First-principles data

Na2PrHoSe4 in P2/m | hybrid DFT (HSE06) (remark: 4f levels left out) | calculated smallest direct gap: 2.52 eV
MgNi2As2 in C2/m | DFT (r2SCAN) | calculated Eg: 0.00 eV
Sr₄PdIn₃ intermetallic in Pmm2 | DFT (r2SCAN) | heat of formation: -0.55 eV per atom
C₁₄H₉CuN₆S in P-1 | r2SCAN+rVV10 | heat of formation: 0.07 eV per atom